Compound & Space group & Case & Functional & Remark & Result \\
\hline
cristobalite-type BAsO4 & I-4 & Fe on As's site & r²SCAN with HSE06 band edges & further charges may be stable & (2+/+) defect level above the top of the valence band 0.20 eV; (2+/+) defect level below the bottom of the conduction band 6.66 eV; (+/0) defect level above the top of the valence band 2.08 eV; (+/0) defect level below the bottom of the conduction band 4.78 eV; (0/−) defect level above the top of the valence band 3.18 eV; (0/−) defect level below the bottom of the conduction band 3.68 eV \\
Ba2WO3F4 & Cc & Cl_O, site 4a at 0.06 0.41 0.18 & HSE06 & - & (+/0) defect level above the top of the valence band 3.60 eV; (+/0) defect level below the bottom of the conduction band 1.70 eV; (0/−) defect level above the top of the valence band 5.06 eV; (0/−) defect level below the bottom of the conduction band 0.23 eV \\
Ag2BiO3 & Pnn2 & V_Ag, site 4c at 0.03 0.25 0 & HSE06 & - & (0/−) defect level above the top of the valence band 0.04 eV; (0/−) defect level below the bottom of the conduction band 1.55 eV \\
Ba2CaAl2P4 & C2/m & V_P, site 4i at 0.47 0 0.25 & HSE06 & further charges may be stable & (+/0) defect level above the top of the valence band 1.00 eV; (+/0) defect level below the bottom of the conduction band 0.02 eV \\
Rb3Tl2I5 & C2/m & Tb on Tl's site & r²SCAN+rVV10 with HSE06 band edges & further charges may be stable; 4f levels left out & (2+/+) defect level above the top of the valence band 2.96 eV; (2+/+) defect level below the bottom of the conduction band 0.85 eV \\
Mg2CdSe3 & Cc & Cd vacancy & HSE06 & further charges may be stable & (2+/0) defect level above the top of the valence band 0.95 eV; (2+/0) defect level below the bottom of the conduction band 1.94 eV; (0/−) defect level above the top of the valence band 1.11 eV; (0/−) defect level below the bottom of the conduction band 1.77 eV; (−/2−) defect level above the top of the valence band 1.33 eV; (−/2−) defect level below the bottom of the conduction band 1.55 eV \\
cubic HfV2O7 & Pa-3 & Hf_i & r²SCAN with HSE06 band edges & further charges may be stable & (4+/3+) defect level above the top of the valence band 2.33 eV; (4+/3+) defect level below the bottom of the conduction band 1.81 eV; (3+/2+) defect level above the top of the valence band 2.71 eV; (3+/2+) defect level below the bottom of the conduction band 1.43 eV; (2+/+) defect level above the top of the valence band 3.02 eV; (2+/+) defect level below the bottom of the conduction band 1.13 eV \\
GeAt4O12 & P-1 & H_i & HSE06 & - & (+/−) defect level above the top of the valence band 2.35 eV; (+/−) defect level below the bottom of the conduction band 0.96 eV \\
CsAg5Te3 & P4_2/mnm & N_Te, site 8i at 0.18 0.61 0 & HSE06 & - & (0/−) defect level above the top of the valence band 0.33 eV; (0/−) defect level below the bottom of the conduction band 0.19 eV \\
GaAl2As3 & Cc & C_As, site 4a at 0.37 0.25 0.63 & HSE06 & - & (0/−) defect level above the top of the valence band 0.05 eV; (0/−) defect level below the bottom of the conduction band 2.03 eV \\
Ca3Si8P14 & P21/c & O on P's site, site 4e at 0.41 0.1 0.29 & r²SCAN with HSE06 band edges & - & (+/−) defect level above the top of the valence band 0.46 eV; (+/−) defect level below the bottom of the conduction band 1.06 eV \\
InAl3P4 & P-43m & O on P's site & r²SCAN with HSE06 band edges & further charges may be stable & (+/−) defect level above the top of the valence band 1.49 eV; (+/−) defect level below the bottom of the conduction band 0.92 eV \\